Q: What does r2SCAN+rVV10 give for the reaction ScCl2* + F* + HCl(g) → ScCl3* + HF(g) at a top Sc atom (originally bonded to 5 F) on ScF3(100) at its fivefold site (1.62 nm² cell) (remark: not checked against measurements; a state may be metastable)?
A: The reaction energy ΔE for taking up the ligand is 0.30 eV.